phosphorus trioxide (Cmc21) / r2SCAN meta-GGA / density: 2.342 g/cm³ / mean distance to the nearest neighbour: 1.628 Å / lattice constant a: 13.27 Å / lattice constant b: 5.249 Å / lattice constant c: 4.477 Å / mean distance from the P site to its 4 nearest neighbours: 1.975 Å [observed: P2O3 (monoclinic, P21/m): density = 2.13 g/cm³]
Zr4AgC2Bi (P-6m2) / r2SCAN meta-GGA / density: 8.091 g/cm³ / mean distance to the nearest neighbour: 2.511 Å / lattice constant a: 3.385 Å / lattice constant c: 14.59 Å / mean distance from the Ag site to its 6 nearest neighbours: 3.068 Å
GaLaB2O6 (R-3) / r2SCAN meta-GGA / density: 4.925 g/cm³ / mean distance to the nearest neighbour: 1.547 Å / lattice constant a: 4.857 Å / lattice constant c: 16.16 Å / mean distance from the La site to its 6 nearest neighbours: 2.463 Å
UGeS (I4/mmm) / DFT (PBEsol) / density: 10.21 g/cm³ / mean distance to the nearest neighbour: 2.696 Å / lattice constant a: 3.771 Å / lattice constant c: 15.68 Å / mean distance from the S site to its 5 nearest neighbours: 2.713 Å [observed: UGeS (tetragonal, P4/nmm): density = 9.43 g/cm³ (X-ray density)]
full-Heusler GaCo2Zr, +1% isotropic strain within the (001) plane / DFT (PBEsol) / density: 8.593 g/cm³ / mean distance to the nearest neighbour: 2.596 Å / shortest distance from Co to its first shell of neighbours: 2.596 Å / longest distance from Co to its first shell of neighbours: 2.596 Å / strain normal to the (001) plane: -1.051 %
Al2GaIn3Sb5P (Cm) / r2SCAN meta-GGA / density: 5.038 g/cm³ / mean distance to the nearest neighbour: 2.612 Å / lattice constant a: 14.65 Å / lattice constant b: 4.420 Å / lattice constant c: 12.49 Å / β of the conventional cell: 115.4 °
InPt2U2 (P4/mbm) / DFT (PBEsol) (remark: not the ground state) / density: 15.42 g/cm³ / mean distance to the nearest neighbour: 2.837 Å / lattice constant a: 7.684 Å / lattice constant c: 3.580 Å / mean distance from the Pt site to its 9 nearest neighbours: 2.919 Å [observed: a = 7.654, c = 3.725 Å (U3Si2 type)]
Au2Pd4Sn3 (P-1) / DFT (PBEsol) / density: 12.25 g/cm³ / mean distance to the nearest neighbour: 2.741 Å / lattice constant a: 4.677 Å / lattice constant b: 4.790 Å / lattice constant c: 8.271 Å / mean distance from the Pd site to its first shell of neighbours: 2.913 Å
MoNbC2 (P-6) / r2SCAN meta-GGA / density: 8.080 g/cm³ / mean distance to the nearest neighbour: 2.211 Å / lattice constant a: 5.161 Å / lattice constant c: 5.690 Å
Ga4LaCa (F-43m) / r2SCAN meta-GGA / density: 6.021 g/cm³ / mean distance to the nearest neighbour: 2.977 Å / lattice constant a: 7.964 Å / mean distance from the Ga site to its 6 nearest neighbours: 2.816 Å
IrNi5CuPd (Immm) / DFT (PBEsol) / density: 11.75 g/cm³ / mean distance to the nearest neighbour: 2.530 Å / lattice constant a: 5.066 Å / lattice constant b: 5.169 Å / lattice constant c: 7.074 Å / mean distance from the Pd site to its 12 nearest neighbours: 2.540 Å
Pd2Pt3Co2 (C2/m), collinear AFM, moments changing sign from one (010) plane to the next / DFT (PBEsol) / density: 15.74 g/cm³ / mean distance to the nearest neighbour: 2.631 Å
osmium tetraphosphide (C2221) / HSE06 hybrid DFT / density: 6.772 g/cm³ / mean distance to the nearest neighbour: 2.204 Å / lattice constant a: 5.107 Å / lattice constant b: 10.61 Å / lattice constant c: 5.685 Å / mean distance from the Os site to its 6 nearest neighbours: 2.355 Å [observed: OsP4 (r (CdP4 type), P21/c): density = 6.78 g/cm³ (298 K, X-ray density)]
La2S2Te (R3m) / rev-vdW-DF2 / density: 4.946 g/cm³ / mean distance to the nearest neighbour: 2.944 Å / lattice constant a: 4.417 Å / mean distance from the La site to its 6 nearest neighbours: 3.014 Å
V3W4 (R-3m) / r2SCAN meta-GGA / density: 14.28 g/cm³ / mean distance to the nearest neighbour: 2.666 Å / lattice constant a: 4.363 Å / lattice constant c: 18.80 Å / mean distance from the V site to its 8 nearest neighbours: 2.676 Å
Ga3Se2S (Immm) / r2SCAN meta-GGA / density: 5.621 g/cm³ / mean distance to the nearest neighbour: 2.658 Å / lattice constant a: 3.825 Å / lattice constant b: 5.365 Å / lattice constant c: 11.49 Å / mean distance from the Ga site to its 6 nearest neighbours: 2.699 Å
InAuAgBa2 (Imm2) / r2SCAN meta-GGA / density: 7.405 g/cm³ / mean distance to the nearest neighbour: 3.151 Å
Ge3Bi6SbAs2 (C2/m) / r2SCAN meta-GGA / density: 8.796 g/cm³ / mean distance to the nearest neighbour: 2.972 Å / lattice constant a: 7.473 Å / lattice constant b: 12.74 Å / lattice constant c: 7.319 Å / β of the conventional cell: 109.2 °
In2Zr5Ge (I4/mmm) / r2SCAN meta-GGA / density: 7.446 g/cm³ / mean distance to the nearest neighbour: 3.055 Å / lattice constant a: 4.375 Å / lattice constant c: 17.68 Å / mean distance from the Ge site to its 12 nearest neighbours: 3.059 Å
Ti2YBaO6 (P4/mmm) / r2SCAN meta-GGA / density: 5.719 g/cm³ / mean distance to the nearest neighbour: 2.102 Å / lattice constant a: 3.940 Å / lattice constant c: 7.817 Å / mean distance from the Y site to its 12 nearest neighbours: 2.685 Å
GaBAs2 (Cm) / r2SCAN meta-GGA / density: 5.301 g/cm³ / mean distance to the nearest neighbour: 2.191 Å / lattice constant a: 12.84 Å / lattice constant b: 7.442 Å / lattice constant c: 6.393 Å / β of the conventional cell: 109.0 °
Rh4Zr4SbAs3 (P-43m), [001] axis strained uniaxially by -0.75% / HSE06 hybrid DFT / density: 8.223 g/cm³ / mean distance to the nearest neighbour: 2.630 Å / shortest distance from Sb to its first shell of neighbours: 2.673 Å / longest distance from Sb to its first shell of neighbours: 2.673 Å / mean transverse strain: 0.258 %
Nb2C3 (Cmcm) / r2SCAN meta-GGA / density: 7.235 g/cm³ / mean distance to the nearest neighbour: 1.873 Å / lattice constant a: 2.910 Å / lattice constant b: 17.95 Å / lattice constant c: 3.899 Å / mean distance from the C site to its first shell of neighbours: 2.009 Å
Nb4SiC5 (R3m) / r²SCAN+rVV10 / density: 6.052 g/cm³ / mean distance to the nearest neighbour: 1.954 Å / lattice constant a: 3.090 Å / lattice constant c: 45.78 Å / mean distance from the Nb site to its first shell of neighbours: 2.142 Å
Pt3Rh2Fe (P3m1) / DFT (PBEsol) / density: 16.71 g/cm³ / mean distance to the nearest neighbour: 2.640 Å / lattice constant a: 2.710 Å / lattice constant c: 13.22 Å / mean distance from the Rh site to its 12 nearest neighbours: 2.701 Å
YRuPd (Imma) / r2SCAN meta-GGA / density: 9.029 g/cm³ / mean distance to the nearest neighbour: 2.740 Å / lattice constant a: 5.022 Å / lattice constant b: 5.409 Å / lattice constant c: 8.028 Å / mean distance from the Pd site to its 6 nearest neighbours: 2.719 Å
GaCrMgO4 (Imma) / r2SCAN meta-GGA (remark: not the ground state) / density: 4.912 g/cm³ / mean distance to the nearest neighbour: 1.912 Å / lattice constant a: 5.817 Å / lattice constant b: 5.889 Å / lattice constant c: 8.290 Å / mean distance from the Cr site to its 6 nearest neighbours: 2.002 Å
CoCuMo (P21/m) / DFT (PBEsol) / density: 9.957 g/cm³ / mean distance to the nearest neighbour: 2.448 Å / lattice constant a: 4.405 Å / lattice constant b: 4.197 Å / lattice constant c: 4.443 Å / β of the conventional cell: 117.5 °
Al5Ni2Ti (I4/mmm) / r2SCAN meta-GGA / density: 4.567 g/cm³ / mean distance to the nearest neighbour: 2.495 Å / lattice constant a: 3.915 Å / lattice constant c: 14.24 Å / mean distance from the Ti site to its 12 nearest neighbours: 2.811 Å
Al6N2P3As (P3m1) / r2SCAN meta-GGA / density: 2.884 g/cm³ / mean distance to the nearest neighbour: 2.134 Å / lattice constant a: 3.638 Å / lattice constant c: 17.97 Å / mean distance from the Al site to its first shell of neighbours: 2.216 Å
Ru3WNb2Ti2 (P4mm) / r2SCAN meta-GGA / density: 10.32 g/cm³ / mean distance to the nearest neighbour: 2.698 Å / lattice constant a: 3.136 Å / lattice constant c: 12.57 Å / mean distance from the Nb site to its first shell of neighbours: 2.849 Å
CoCu (P-3m1) / DFT (PBEsol) / density: 9.296 g/cm³ / mean distance to the nearest neighbour: 2.369 Å / lattice constant a: 3.969 Å / lattice constant c: 9.624 Å / mean distance from the Cu site to its 8 nearest neighbours: 2.429 Å